Computed values

## MgO, C$_{O}$, charge 0, spin 1, about D3d symmetry, nucleus: Mg with 5 O at 2.04 to 2.14 Å and 1 C at 2.18 Å, 2.18 Å from the atom with the most spin, mean of 6 alike
DD-PBE0 on HSE06 geometries results
C$_{Q}$(²⁵Mg): -4.63 MHz
site spin magnetisation (Voronoi-cell integration): 0.044 electrons